Q: What does HSE12s give for dimolybdenum trioxide in R-3c (+0.5% uniaxial strain along [11-20])?
A: The calculated E_gap is 0.00 eV.

Q: What does r2SCAN meta-GGA give for CsH2N in Cm (+1% biaxial strain in the (100) plane) (remark: doubtful: two programs disagree under PBEsol)?
A: The distance from cesium to the furthest atom in its first coordination sphere is 3.562 angstrom.